binary-encounter-Bethe (BEB) theory on Hartree-Fock orbitals with an ωB97M-V threshold predicts that gaseous Mo(CO)(PH3) (name: carbonyl(phosphine)molybdenum) (remark: not checked against measurements; Hartree-Fock's electronic state may differ from DFT's; a ground state's spin is unsure) has a total electron impact ionisation cross-section at 50 eV of 13.9 Å², a total electron impact ionisation cross-section at 70 eV of 14.3 Å², a total electron impact ionisation cross-section at 100 eV of 13.7 Å², a total electron impact ionisation cross-section at 200 eV of 10.8 Å², a total electron impact ionisation cross-section at 500 eV of 6.28 Å² and a total electron impact ionisation cross-section at 1000 eV of 3.80 Å². r2SCAN meta-GGA gives N on O's site in amorphous In-Ga-Zn oxide (In:Ga:Zn = 10:1:1) (at an O site originally bonded to In at 2.15 Å, In at 2.15 Å, In at 2.21 Å, In at 2.21 Å) (remark: a learned potential made the glass; not checked against measurements, and a related check on crystals missed; the RPA puts such levels lower in energy; one site in one model) an E$_{CBM}$ - E(-/+) of 0.84 eV.